Simulation summary

Task: estimate the PBEsol ΔSCF on r²SCAN+rVV10 geometries result for a Cl atom (bonded to W; one of 4 alike) of intact adsorbed WOCl4 on amorphous Al2O3 with 7.2 OH per nm² (coverage 0.90 per nm²) (remark: not checked against measurements; one small patch, and a learned potential made the glass; the surface is metastable, as it has a lower form; a bond of the surface opens).
Answer: Cl 2p3/2 binding energy shift relative to Cl bonded to W in gas-phase WOCl4 -1.92 eV